According to ωB97M-V//ωB97X-D3(BJ), Te(CF3)⁻ formation from gaseous Te(CF3)2 by electron-induced dipolar dissociation with loss of CF3⁺ (remark: not checked against measurements) has a thermodynamic energy threshold E_thr at 0 K of 8.50 eV. According to scalar-relativistic PBE0, a neutral Co atom interacting with a neutral Pt atom in vacuum (zero of energy at infinitely separated atoms, lowest electronic state obtained) (remark: not checked against measurements) has a pair interaction energy at an interatomic distance of 0.8 Å of 419.4 eV and a pair interaction energy at an interatomic distance of 0.9 Å of 246.0 eV. At the HSE06 level, F on O's site in a stack of monoclinic HfO2(010) between W(110) electrodes (site in the monoclinic-phase HfO2 film with 3 Hf bonds, 9.7 Å from the electrode's outermost plane at interface 1, 9.4×10¹³ cm⁻²) (remark: one site in one model) shows a q at E_F of the electrode of 1 e, an electrons donated by the defect to the electrode (Bader) of 0.26, a F–Hf bond length, the shortest bond of the F atom of 2.16 angstrom and a Bader partial charge of F of -0.82 e. According to r2SCAN+rVV10, the reaction [C2H5O]* + MoF6 → F* + [C2H5O]MoF5 at a full inhibitor layer of ethanol (bound by EtOH → C2H5O* + ½ H2; 6.7 per nm²) on bare (100) face of TiN (1.78 nm² supercell) (remark: not checked against measurements; from a constrained structure, not a true saddle; its electronic state is in doubt; the adsorbed precursor is ionized, so this holds only at about one per cell) has an energy barrier with respect to the adsorbed state of 0.94 eV. At the a collision-limit estimate on ωB97M-V//PBE0-D3(BJ) level, the gas-phase reaction Hf(NH2)4 → Hf(NH2)3 + NH2 (remark: not checked against measurements) shows a log10 k_∞ (s⁻¹), upper bound, 200 °C of -31.0, a log10 k_∞ (s⁻¹), upper bound, 300 °C of -22.5 and a log10 k_∞ (s⁻¹), upper bound, 400 °C of -16.6. According to r2SCAN+rVV10, polar orthorhombic (Pca21) ZrO2 with Ba on 6.25% of the cation sites and compensating vacancies on 3.12% of the O sites ((111) film at -2% biaxial strain, one quasi-random Zr30Ba2O62 cell) has a Born effective charge Z* of Ba (average) of 2.87 e, a Born effective charge Z* of Zr (average) of 5.33 e and a Born effective charge Z* of O (average) of -2.67 e. At the transition-state theory on ωB97M-V//PBE0-D3(BJ) with Lindemann falloff level, the gas-phase reaction HMe-amd → CH3NC(CH3)NCH2 + H2 (HMe-amd: N,N'-dimethylacetamidine) (remark: this method missed its lab check on main-group rates) shows a log₁₀ of the unimolecular rate constant k_uni (s⁻¹) at 300 °C in 100 Pa of N2 of -17.0. At the r2SCAN+rVV10//rev-vdW-DF2 level, the reaction BHOC(CH3)(CHC(CH3)(O))* → acac* + BH* on Mo(111) (acac: acetylacetonate) (remark: the same calculation in rev-vdW-DF2 missed its lab check; the barrier may be too low, as DFT didn't follow the whole path) shows an E_a from the adsorbed reactant of 0.74 eV. According to PBEsol, aluminum- and fluorine-doped TiO2 anatase (2 Al in place of titanium and 2 F in place of oxygen in 8 formula units) (most stable configuration found, cell and ions fully relaxed, P2221 symmetry, ideal anatase axes (a ≤ b), single-domain response at fixed strain, T = 0 K) (remark: the same calculation in r2SCAN+rVV10 missed its lab check) has a min. principal dielectric constant (static) of 15.0, a middle eigenvalue of the static dielectric tensor of 39.4 and a largest principal zero-frequency dielectric constant of 41.3. At the LAK on r2SCAN geometries level, an O atom (bonded to 1 In and 2 Ga; 3.11 Å from the defect) (the higher in coupling of 2 such) at an O vacancy (charge 0; the missing O was bonded to 2 In and 1 Ga; nearest metals In at 2.4 Å, In at 2.5 Å, Ga at 3.1 Å, Ga at 3.4 Å and In at 3.5 Å) in low-density amorphous InGaZnO4 (5.24 g/cm³) (remark: such values missed their lab check; a learned potential made the glass) shows an oxygen-17 quadrupolar coupling C_Q of 5.02 MHz. At the PBE0-D3(BJ) level, the gas-phase reaction IrCp(CO)(NMe3) → IrCp(NMe3) + CO shows an Ir-C bond length to the leaving ligand in the reactant of 1.802 angstrom, a summed Wiberg-Mayer bond order to the departing ligand of 1.37, a relaxed force constant of the dissociating bond of 501 N/m, a Bader fragment charge of the leaving ligand before dissociation of -0.34 e and a D_e (frozen fragment geometries) of 336 kJ/mol. According to ωB97X-D3(BJ), gaseous Rh(CO)3 (name: tricarbonylrhodium) has a Rh Hirshfeld charge of 0.12 e, a least positive Hirshfeld partial charge among the CO ligands of -0.05 e, a maximum Hirshfeld partial charge among the CO ligands of -0.03 e, a spin population (Hirshfeld) of the rhodium atom of 0.64, a minimum Hirshfeld spin population on a single CO ligand of 0.05 and a Hirshfeld spin pop. per CO ligand (max) of 0.15. At the optB88-vdW//rev-vdW-DF2 level, PF_ads → F_ads + P_ads on RhAl(110), Al/Rh-terminated (remark: the same calculation in rev-vdW-DF2 missed its lab check; the path may rise further; only an estimate, as no saddle converged) shows an E_a from the adsorbed reactant of 0.26 eV. According to RPBE//rev-vdW-DF2, CNH* dissociation into NH* and C* on the Al-terminated γ-TiAl(110) surface has an E_a from the adsorbed reactant of 0.75 eV. At the PBE0-D3(BJ)//ωB97X-D3(BJ) level, the gas-phase dissociative electron attachment e⁻ + HfCl2(OtBu) → HfCl(OtBu)⁻ + Cl (remark: not checked against measurements) shows a thermodynamic energy threshold E_thr at 0 K of 4.47 eV. According to ωB97M-V//ωB97X-D3(BJ), dissociative ionization of gaseous MoO2Br2 into MoO2Br + Br⁺ + 2 e⁻ by electron impact (remark: not checked against measurements) has a thermodynamic energy threshold E_thr at 0 K of 15.10 eV. According to HSE06 (partly with r2SCAN force constants) + T-matrix and Boltzmann transport, Zn on Be's site in wurtzite BeO [P63mc] (neutral, averaged over directions) (remark: the same calculation in r2SCAN missed its lab check) has a lattice contribution to the thermal conductivity at room temperature with 1 × 10¹⁷ defects per cm³ of 382 W/mK, a k_L (300 K, defect conc. 1e18 cm⁻³) of 375 W/mK, a lattice thermal conductivity at room temperature for a defect concentration of 1 × 10¹⁹ cm⁻³ of 330 W/mK, a lattice thermal conductivity (LTC) with 1 × 10^20 defects/cm^3 at room temperature of 181 W/mK and a κ_L at room temperature with 1 × 10²¹ defects/cm³ of 49.7 W/mK. At the HSE06 on r2SCAN geometries level, an O atom (bonded to 3 Ga; 3.04 Å from the defect) at an O vacancy (charge 0; the missing O was bonded to 1 In and 1 Ga; nearest metals Ga at 1.6 Å, In at 1.7 Å, Ga at 2.8 Å, Zn at 3.0 Å and Ga at 3.7 Å) in amorphous InGaZnO_x (In/Ga/Zn molar ratio 1/4/1) (remark: such values missed their lab check; a learned potential made the glass) shows an oxygen-17 quadrupolar coupling C_Q of -3.90 MHz. According to HSE06 ΔSCF on r2SCAN+rVV10 geometries, a Hf atom (in Cl3Hf; bonded to 3 Cl, and to 2 O of the surface) of the adsorbed product of the step HfCl4 → HfCl3* + Cl* on bare monoclinic-phase HfO2 (-111) substrate (surface concentration Γ = 0.76 nm⁻²) (remark: not checked against measurements; the product may have lower forms; less sure for a transition metal in a compound) has a Hf 4f7/2 binding energy shift relative to Hf bonded to 4 Cl in gas-phase HfCl4 of -2.02 eV. According to LDA, monoclinic (P21/c) HfO2 with Se on 6.25% of the anion sites (fully relaxed Hf32O60Se4 supercell) (remark: not checked against measurements) has a calculated band gap E_g (counting any defect levels) of 2.8 eV. According to CCSD(T)//PBE0-D3(BJ), the gas-phase reaction Si(hmds)(OMe)3 → Si(OMe)3 + hmds (hmds: bis(trimethylsilyl)amido) (remark: not checked against measurements) has a BDE at 298 K of 512.2 kJ/mol. At the r2SCAN level, Mg segregant at the Ti-terminated Mo(110)/TiN(111) coincidence interface (area per solute 0.98 nm², supercell with 14:13 surface cells, rotation angle 0.8°, in-plane strains in TiN of 0.2% and -2.7%) (remark: this method missed its lab check; an idealized interface, with no sites tried inside the TiN) shows a Rice-Wang change in work of separation per solute atom, solute on the TiN fracture surface (negative if embrittling) of -1.03 eV and a change in work of separation per unit area, solute on the TiN fracture surface of -0.17 J/m2. At the rev-vdW-DF2//PBE0-D3(BJ) level, the gas-phase reaction Al(MeCp)(CH3)2 → AlH(CH3)2 + cyclo[C(CH2)CHCHCHCH] (remark: the same calculation in ωB97M-V missed its lab check on main-group barriers; the saddle lies below the separated products; a bond opens before this saddle, over an unknown barrier) shows a transition-state enthalpy relative to reactants at 298 K, one step of 151.5 kJ/mol. At the PBE0-D3(BJ) level, the gas-phase reaction Al(Me-amd)3 + H2O → Al(OH)(Me-amd)2 + HMe-amd (Me-amd: N,N'-dimethylacetamidinato) shows a size of the imaginary frequency along the reaction coordinate at the transition state of 641 cm-1, a length of the O-H bond being cleaved at the first-order saddle point of 1.182 angstrom, a length of the Al-N bond being cleaved at the first-order saddle point of 3.058 angstrom, a N···H separation in the TS structure for the nascent bond of 1.283 angstrom and an Al···O separation in the TS structure for the nascent bond of 1.839 angstrom. According to ωB97M-V//PBE0-D3(BJ), gaseous ReBr(CO)5 has a spin multiplicity 2S+1 of the electronic ground state of 1. At the r2SCAN+rVV10 level, anatase TiO2 with 1 Pb for Ti and 1 O vacancy in 8 formula units (lowest arrangement found, stress-free, space group Cm) (remark: not checked against measurements; the anatase cell is partly reconstructed) shows a mean Ti–X distance (X = bonded atom) of 1.905 angstrom, an effective coordination number of Ti of 5.2, a mean Pb–X distance (X = bonded atom) of 2.445 angstrom and an effective coordination number of Pb of 4.9. According to HSE06, the point defect N_i in cubic indium sesquioxide (charge 0, spin 1/2, about C1 symmetry, nucleus: N with 1 O at 1.34 Å and 3 In at 2.13 to 2.40 Å, part of the defect and with the most spin) has an isotropic part of the nitrogen-14 hyperfine tensor of 18.3 MHz, a ¹⁴N anisotropic hyperfine constant b (A∥ = a + 2b) of 28.2 MHz, a ¹⁴N nuclear quadrupole coupling constant of -5.61 MHz, an asymmetry parameter of the electric-field-gradient (EFG) tensor of 0.57, a Voronoi spin population of the atom of 0.547 electrons and a N_s↑ − N_s↓ in the atom's PAW sphere of 0.013 electrons. According to B2GP-PLYP-D3(BJ)//ωB97X-D3(BJ), the dissociation of InF2(OH) into InF(OH) and F in the gas phase (remark: not checked against measurements) has an energy required to break the bond at T = 0 K of 4.41 eV. According to scalar-relativistic LDA, a neutral Rb atom interacting with a neutral Sn atom in vacuum (zero of energy at infinitely separated atoms, lowest electronic state obtained) (remark: not checked against measurements) has a pair interaction energy at an interatomic distance of 0.7 Å of 930.5 eV, a pair interaction energy at an interatomic distance of 0.8 Å of 564.2 eV, a pair interaction energy at an interatomic distance of 0.9 Å of 348.2 eV, a pair interaction energy at an interatomic distance of 1 Å of 222.9 eV, a pair interaction energy at an interatomic distance of 1.1 Å of 147.7 eV and a pair interaction energy at an interatomic distance of 1.2 Å of 100.3 eV. According to r2SCAN on HSE06 geometries, the point defect Ta_i in beta-silicon nitride (charge -2, spin 1/2, about C1 symmetry, nucleus: Si with 4 N at 1.73 to 1.76 Å, 3.51 Å from the atom with the most spin) (remark: a lower, rearranged state exists) has a Voronoi spin population of the atom of 0.005 electrons. At the transition-state theory on r2SCAN+rVV10 level, the reaction SiH3* → SiH2* + H* (decomposition of an adsorbed fragment; the group's H moves to a surface Si atom that is three or more bonds from its site, and its Si atom bonds to a surface Si atom that is two bonds from its site) at the two atoms of one dimer (Si-SiH3 and Si-H) on otherwise clean Si(001)-2×1, with one P atom just under the site (2.36 nm² cell) (remark: this method missed its lab check on barriers; a bare dimer is flat rather than buckled in some state; a lower path may exist; its electronic state is in doubt) shows a base-10 logarithm of the barrier-crossing rate constant in s⁻¹ at 400 °C of 6.8, a base-10 logarithm of the barrier-crossing rate constant in s⁻¹ at 600 °C of 8.2, a base-10 logarithm of the barrier-crossing rate constant in s⁻¹ at 800 °C of 9.0 and a base-10 logarithm of the barrier-crossing rate constant in s⁻¹ at 1000 °C of 9.6. According to RPBE//rev-vdW-DF2, Co(0001) with adsorbed Co(CO)4 (remark: the same calculation in rev-vdW-DF2 missed its lab check on binding energies; a ligand is bound by another atom than usual) has a free energy of adsorption with harmonic vibrational contributions at 200 °C and 10 Pa of 0.43 eV, a free energy of adsorption with harmonic vibrational contributions at 300 °C and 10 Pa of 0.76 eV and a free energy of adsorption with harmonic vibrational contributions at 400 °C and 10 Pa of 1.08 eV.